We ran PBEsol with the coupling to phonons on TiNb₂C₃ (space group C2/m) and found that its Sommerfeld constant γ is 7.40 mJ/(mol K²).
When Nb6InSi (space group F4132) is calculated with PBEsol with the coupling to phonons, the Sommerfeld constant γ is 71.05 mJ/(mol K²).